At the r²SCAN on r²SCAN+rVV10 geometries level, a surface Co atom (bonded to H and 9 Co; level with the adsorbate-free surface's top heavy atom; one of 2 alike) beside reacted MeSH (split into CH3S (on Co) and H (on Co)) on pristine cobalt (0001) substrate (adsorbed at a surface density of 1.19 × 10¹⁴ per cm²) (remark: other products may be lower) shows a ground-state Bader charge of Co of 0.06 e, a Bader charge on core-ionised Co, counting the hole's positive charge of -0.06 e, a local spin magnetic moment on Co in the ground state of 1.82 μB and a local spin magnetic moment on Co in the core-hole state of 0.47 μB.